compound	method	remark	defect segregation energy with respect to bulk CuAl2 (negative = bound) [eV]
diffusion of the Cu vacancy along the (112)[1-10] symmetric tilt grain boundary in θ-CuAl2	GGA-PBEsol	not checked against measurements	-0.81